Calculated properties

formula	system	theory	remark	result
Au-doped Σ3 (112)[1-10] symmetric tilt grain boundary in bcc Mo	solute coverage of one atom per 0.73 nm²	DFT-r2SCAN	only its sign was checked against measurements	Rice-Wang strengthening energy per solute atom (positive = strengthening, negative = embrittling), solute in its most stable site on either fracture surface -1.57 eV; ΔW_sep (solute at its lowest-energy fracture-surface site) -0.34 J/m2
yttrium at the Σ7 (21-30)[0001] symmetric tilt grain boundary in hcp ruthenium	solute coverage of one atom per 0.61 nm²	DFT-r2SCAN	only its sign was checked against measurements; the host has moments that may be an artifact	Rice-Wang strengthening energy per solute atom (positive = strengthening, negative = embrittling), solute in its most stable site on either fracture surface -0.85 eV; ΔW_sep (solute at its lowest-energy fracture-surface site) -0.22 J/m2
Cl at the Σ11 (113)[1-10] symmetric tilt grain boundary in bcc W	solute coverage of one atom per 1.00 nm²	DFT-r2SCAN	only its sign was checked against measurements	Rice-Wang strengthening energy per solute atom (positive = strengthening, negative = embrittling), solute in its most stable site on either fracture surface -4.68 eV; ΔW_sep (solute at its lowest-energy fracture-surface site) -0.75 J/m2
Ti substituting for Al at the coincidence interface of Al3Sc(111) with Ru(0001)	one solute atom per 0.87 nm², matched at 3:13 surface cells, rotated by 16.1°, Ru strained by 2.7% and 2.7%	DFT-PBEsol	the same calculation in r2SCAN missed its lab check; an idealized interface, with no sites tried inside the Ru; the conductor would break within itself first	Rice-Wang strengthening energy per solute atom (positive = strengthening, negative = embrittling), solute remaining on the Ru surface 0.23 eV
W substituting for Al at the Σ5 (210)[001] symmetric tilt grain boundary in RuAl with the CsCl structure	solute coverage of one atom per 1.19 nm²	DFT-PBEsol	not checked against measurements	Rice-Wang strengthening energy per solute atom (positive = strengthening, negative = embrittling), solute in its most stable site on either fracture surface 0.09 eV
substitutional Ru on the Co sublattice at the Σ5 (310)/[001] STGB in fluorite CoSi2	solute coverage of one atom per 0.89 nm²	RPBE	not checked against measurements; the host has moments that may be an artifact; the fracture surfaces are metastable	Rice-Wang strengthening energy per solute atom (positive = strengthening, negative = embrittling), solute in its most stable site on either fracture surface -0.50 eV
fcc Cu Σ11 (113)[1-10] symmetric tilt grain boundary containing Re solute	solute coverage of one atom per 0.85 nm²	DFT-r2SCAN	only its sign was checked against measurements	Rice-Wang strengthening energy per solute atom (positive = strengthening, negative = embrittling), solute in its most stable site on either fracture surface -0.04 eV; ΔW_sep (solute at its lowest-energy fracture-surface site) -0.01 J/m2
Br dopant at the coincident-lattice interphase boundary between Cu(111) and body-centred cubic Ta(110)	1 solute per 0.78 nm², 14:10 surface unit cell match, twist angle 10.2°, Ta strain 3.1% and -2.7%	DFT-r2SCAN	this method missed its lab check; an idealized interface, with no sites tried inside the Ta; the conductor would break within itself first	Rice-Wang strengthening energy per solute atom (positive = strengthening, negative = embrittling), solute remaining on the Cu surface -3.43 eV; Δ(2γ_int), solute on the Cu fracture surface -0.71 J/m2
W_Sc substitutional defect in the Σ11(113)[1-10] STGB of AuCu3-type Al3Sc	solute coverage of one atom per 1.11 nm²	DFT-r2SCAN	not checked against measurements	Rice-Wang strengthening energy per solute atom (positive = strengthening, negative = embrittling), solute in its most stable site on either fracture surface 0.21 eV; ΔW_sep (solute at its lowest-energy fracture-surface site) 0.03 J/m2; free-surface segregation energy ΔE_seg^FS in Al3Sc, relative to the solute on a substitutional bulk site, for the most stable site on either fracture surface (negative = segregation favored) -0.67 eV
Mg at the fcc Ir Σ9 (114)[1-10] symmetric tilt GB	solute coverage of one atom per 1.25 nm²	RPBE	only its sign in r2SCAN was checked against measurements; the parted cell's thin grains changed as it relaxed	Rice-Wang change in work of separation per solute atom, solute left in its as-cleaved position (negative if embrittling) 0.06 eV